Crystal, Case, Theory, Remark, Result
interstitial O near the interface of SiO2 on the polar faces of Al0.25Ga0.75N, "0.3 Å into the amorphous SiO2 from interface 2, the N face, (000-1), of Al0.25Ga0.75N against SiO2, bonded to 1 Ga + 1 O + 1 Si at charge +2, bonded to 1 Ga + 1 Si at charge -2", HISS, one site in one model; a metastable level in HSE06; not converged with the cell's size; an unsure charge correction; its depth differs with its charge; the same calculation in HSE06 missed its lab check, "trap energy ET − EV for the -1/-2 transition, with respect to the Al0.25Ga0.75N valence band 1.43 eV"
an N vacancy with added F near the interface of Si3N4 on the polar faces of Al0.25Ga0.75N, "3.9 Å into the Al0.25Ga0.75N from interface 1, the metal face, (0001), of Al0.25Ga0.75N against Si3N4", TASK, one site in one model; the same calculation in HSE06 missed its lab check, "trap energy ET − EV for the +2/0 transition, with respect to the Al0.25Ga0.75N valence band 2.39 eV"